| Crystal | Theory | Remark | Result |
|---|---|---|---|
| (10-13) grain boundary in Ru with S at interstitial site 1 and a vacancy at the compressed site | PET-MAD (a learned potential) | - | segregation energy per defect -0.398 eV; γGB 1.67 J/m2; grain-boundary free volume 1.08 Å |
| O2 interacting with the Re(0001) slab carrying 3/4 ML of chemisorbed oxygen | BEEF-vdW (Quantum ESPRESSO) | may be unconverged | surface work function (WF) before interaction with the incident O2 6.49 eV |
| In substituting for Ge in the amorphous Ti0.50(Si,Ge)0.50 contact film on Si0.5Ge0.5 (site 17 with 5 Ti, 1 Ge and 3 Si neighbors, wide sample 3) | PET-MAD (a learned potential, unrelaxed) | - | segregation energy relative to the bulk 0.872 eV |
| Rh Σ11(113) grain boundary | PET-MAD (a learned potential) | - | γGB 0.428 J/m2; grain-boundary free volume 0.133 Å |
| H2FSi-OCH3 reacting with HF + CH3OH | B3LYP-D4 (Psi4) | - | energy barrier -0.303 eV; ΔE_rxn -0.292 eV |
| sample 17 of the Si/amorphous Ti0.50Si0.50 junction with Si replaced by Sn at site 11 of the film (neighbour shell of 7 Ti and 2 Si) | PET-MAD (a learned potential, unrelaxed) | - | segregation energy relative to the bulk 1.23 eV |
| P substituting for Si in atomic plane 5 of the interface between amorphous Ti0.33(Si,Ge)0.67 and Si0.5Ge0.5 (site 1, coordinated by 1 Ge and 3 Si, sample 4) | HSE06 (our DFT code, unrelaxed) | - | segregation energy relative to the bulk -0.0805 eV; ΔΦBn -0.921 eV |
| Ga substituting for Si in atomic plane 3 of the interface between amorphous Ti0.33(Si,Ge)0.67 and Si0.5Ge0.5 (site 2, coordinated by 1 Ge and 3 Si, sample 4) | HSE06 with spin–orbit coupling | - | segregation energy relative to the bulk -0.693 eV; ΔΦBn 0.504 eV |
| antimony dopant replacing silicon at site 1 of atomic plane 3 (coordinated by 4 Si) at the interface between silicon and amorphous Ti0.50Si0.50, sample 23 | r2SCAN (VASP, relaxed) | - | segregation energy relative to the bulk -0.309 eV; ΔΦBn -0.331 eV; ΔV on dopant incorporation 9.79 Å3 |
| substitutional Sn on Si site 7 (4 Ti, 2 Ge and 2 Si neighbors) in the amorphous Ti0.33(Si,Ge)0.67 contact layer on Si0.5Ge0.5 (sample 4) | r2SCAN (VASP, relaxed) | - | segregation energy relative to the bulk 0.076 eV; ΔΦBn -0.0309 eV; ΔV on dopant incorporation 6.75 Å3 |
| substitutional boron impurity at the amorphous-Ti0.50Si0.50-on-Si contact (sample 14, atomic plane 2, Si site 4, first shell of 3 Ti and 3 Si) | r2SCAN (VASP, relaxed) | - | segregation energy relative to the bulk -0.443 eV; ΔΦBn 0.162 eV; ΔV on dopant incorporation -10.5 Å3 |
| H2(H3C)Si–OSi(OH)3 species | ωB97M-V (PySCF) | - | BDE(Si–O) 5.840 eV; ΔE_rxn with atomic F -0.789 eV |
| phosphorus dopant replacing silicon at site 1 of atomic plane 4 (coordinated by 4 Si) at the interface between silicon and amorphous Co0.50Si0.50, sample 2 | r2SCAN (VASP, relaxed, k points: 4) | - | segregation energy relative to the bulk -0.847 eV; ΔΦBn -0.802 eV; ΔV on dopant incorporation -2.33 Å3 |
| a Σ3 twist (110) grain boundary in Cu, second form, with S for its tight atom | PET-MAD (a learned potential) | - | segregation energy per defect -0.483 eV; γGB 0.507 J/m2; grain-boundary free volume 0.815 Å |
| Si hopping along O-Pt(for Si⁴⁺)-O at a Si(001)/SiO2 interface, model B (around 1: Si-O-Si 123° and 150°) at -3.0% strain | PET-MAD (a learned potential) | - | defect formation energy relative to the atom in c-Si -2.20 eV; energy after the jump minus energy before -1.99 eV |
| oxygen on a monolayer of Os on Ir(111) | the mean of r2SCAN and BEEF-vdW | - | O adsorption energy at 1/4 ML coverage -2.52 eV; change in work function at a coverage of 1/4 monolayer -0.01 eV; surface–subsurface layer swap energy with adsorbed O 0.047 eV per atom |
| Σ19(116) grain boundary in Mo (second configuration) with a vacancy at the loose site in a 2-fold supercell | PET-MAD (a learned potential, grain ang: 18, relaxed ang: 13) | - | segregation energy per defect -0.441 eV; γGB 2.63 J/m2; grain-boundary free volume 0.256 Å |
| Mo Σ11(113) GB (configuration 2) with interstitial C at site 1 | PET-MAD (a learned potential) | - | segregation energy per defect -1.76 eV; γGB 1.52 J/m2; grain-boundary free volume 0.206 Å |
| BF insertion into H3C-SiH3 | CCSD(T) (Psi4, basis: jun-cc-pV(Q+d)Z) | - | reaction energy E_rxn -176.85 kJ/mol; singlet–triplet splitting of the attacking species 347.56 kJ/mol |
| Mg hopping along O-Sn(for Si⁴⁺)-O at a Si(110)/SiO2 interface, model B (around 23: Si-O-Si 139° and 128°) | r2SCAN (CP2K, relaxed) | - | energy after the jump minus energy before 2.31 eV; migration barrier Em 2.79 eV |
| O/Be(0001) at -4.9% strain | r2SCAN (our DFT code) | may be unconverged | change in work function at a coverage of 1/4 monolayer 0.47 eV |
| In for Si in plane 2 (site 1, with 1 Hf and 4 Si as neighbours) at a contact of amorphous Hf0.50Si0.50 on Si, sample 3 | PET-MAD (a learned potential, unrelaxed) | - | segregation energy relative to the bulk -0.652 eV |
| form II of the (10-14) grain boundary in Ru | LDA (CP2K, on a learned potential's structure) | - | area-specific resistance 0.5075 fΩ m² |
| SiH2 insertion into H3C-SiH3 | r2SCAN (Psi4) | - | insertion barrier height 16.34 kJ/mol; reaction energy E_rxn -243.58 kJ/mol; singlet–triplet splitting of the attacking species 47.08 kJ/mol |
| As hopping along Si⁰-Ge(for Si²⁺)-O at a Si(110)/SiO2 interface, model A (entry 40: Si-Si 2.33 Å, Si-O-Si 145°) with charge +1 | PET-MAD (a learned potential) | - | energy after the jump minus energy before 0.455 eV; migration barrier Em 1.32 eV |
| O/Ir(111) at +2% strain | HSE06 (our DFT code) | - | O adsorption energy at 1/4 ML coverage -1.33 eV; change in work function at a coverage of 1/4 monolayer 0.42 eV |
| As for Ge in plane 3 (site 1, with 4 Ge as neighbours) at a contact of amorphous Ti0.50Ge0.50 on Ge, sample 2 | r2SCAN (VASP, relaxed) | - | segregation energy relative to the bulk -0.493 eV; ΔΦBn -0.377 eV; ΔV on dopant incorporation 5.12 Å3 |
| tin dopant replacing silicon at site 1 of atomic plane 3 (coordinated by 4 Si) at the interface between silicon and amorphous Hf0.50Si0.50, sample 3 | r2SCAN (VASP, relaxed, spin orbit: False) | - | segregation energy relative to the bulk -0.027 eV; ΔΦBn 0.0317 eV; ΔV on dopant incorporation 10.2 Å3 |
| B hopping along Si⁰-Si³⁺-O at a rough Si(001)/SiO2 interface (entry 19: Si-Si 2.35 Å, Si-O-Si 140°) at +6.0% strain | PET-MAD (a learned potential) | - | defect formation energy relative to the atom in c-Si 1.29 eV; migration barrier Em 1.40 eV |
| interstitial S in the amorphous film of an a-Ti0.50Si0.50/Si contact (site 1, 3 Ti and 6 Si neighbors, wide sample 1) | r2SCAN (VASP, unrelaxed) | - | segregation energy relative to the bulk 2.17 eV; ΔΦBn 0.00412 eV |
| arsenic dopant replacing silicon at site 1 of atomic plane 1 (coordinated by 4 Si) at the interface between silicon and amorphous Y0.33Si0.67, sample 4 | a tunnelling model on r2SCAN (VASP, relaxed) | - | log₁₀ of contact resistivity ρc in Ω-cm² -9.20 |
| Se for Si in plane 1 (site 1, with 1 Mo and 4 Si as neighbours) at a contact of amorphous Mo0.33Si0.67 on Si, sample 1 | r2SCAN meta-GGA | - | ΔV on dopant incorporation 6.20 Å3; residual ΔE after dopant removal 0.0017 eV; unsigned residual change in volume following dopant removal 0.31 Å3 |